Compound; Case; Theory; Remark; Result
amorphous Al2O3 with 7.2×10¹⁴ OH/cm²; "reaction O-H* + Mo(NMe2)4 → O-Mo(NMe2)3* + HNMe2 (Mo(NMe2)4 = tetrakis(dimethylamido)molybdenum) at a full inhibitor layer of bis(dimethylamino)dimethylsilane (bound by SiMe2(NMe2)2 + H* → SiC4H12N* + C2H7N; 1.8 per nm²), 1.11 nm² cell, gas at 10 Pa"; transition-state theory on rev-vdW-DF2//r²SCAN+rVV10; "not checked against measurements; from a constrained structure, not a true saddle; its electronic state is in doubt; one patch of a glass that a learned potential made; the slab has a lower form; with estimated vibrations"; log k_b (base 10, backward reaction, s⁻¹) at 250 °C 11.0
clean Ru(0001) surface; "reaction [C4H9S]* + HfCp(OMe)3 → OMe* + [C4H9S]Hf(C5H5)(OMe)2 (HfCp(OMe)3 = (cyclopentadienyl)trimethoxohafnium) at a full inhibitor layer of butanethiol (bound by BuSH → C4H9S* + ½ H2; 5.7 per nm²), less one molecule per cell,, 1.57 nm² cell, gas at 10 Pa"; transition-state theory on optB88-vdW//r²SCAN+rVV10; "not checked against measurements; from a constrained structure, not a true saddle; the separated products may be too high; the true top may be higher; with estimated vibrations"; "log₁₀ of the net reaction rate per surface site (s⁻¹) at 150 °C, side reactions ignored -34.7; log₁₀ of the net reaction rate per surface site (s⁻¹) at 250 °C, side reactions ignored -29.3; log₁₀ of the net reaction rate per surface site (s⁻¹) at 350 °C, side reactions ignored -25.5"
CH3CHCH2 adsorbed on Si-terminated IrSi(011) (axes b < a < c); -; r²SCAN+rVV10//rev-vdW-DF2; the same calculation in rev-vdW-DF2 missed its lab check on binding energies; "free energy of adsorption with harmonic vibrational contributions at 200 °C and 10 Pa -0.07 eV; free energy of adsorption with harmonic vibrational contributions at 300 °C and 10 Pa 0.21 eV; free energy of adsorption with harmonic vibrational contributions at 400 °C and 10 Pa 0.48 eV"
amorphous SiO2 with 4.1 OH per nm²; "band of the bend of OH bonded to Si (mixed with the Si-O stretch of OH bonded to Si; motion of the slab's own bonds; one mode per cell) at the reacting site after the step O-H* + SiCl4 → O-SiCl3* + HCl, 1.5 nm² cell"; r²SCAN+rVV10; "one small patch, and a learned potential made the glass; the product may have lower forms; less sure, as it couples to atoms that were held"; relative contribution of the named vibration to the band 42 %